First-principles data

LDA predicts that rock-salt ZnSe (remark: doubtful) has an electronic DOS in a window of about ±0.2 eV centered on the Fermi energy of 0.237 states/eV per atom.

PBEsol predicts that C54 TiSi₂ (-0.75% uniaxial strain parallel to [010]) has an electronic DOS in a window of about ±0.2 eV centered on the Fermi energy of 0.362 states/eV per atom, an unscreened plasma energy averaged over polarisation directions of 5.176 eV, a direction-averaged ρλ of 12.07 10⁻¹⁶ Ω m², an E(ε) − E(0) of 0.852 meV atom⁻¹ and a uniaxial normal stress (compression negative) of -2.590 GPa. As measured, unstrained TiSi2 (Fddd) has a plasma energy of 4.2 eV (optical).